DFT results

- GaSnTaO6 in P21/c: r2SCAN+rVV10 net magnetic moment μ 0.00 μ_B/atom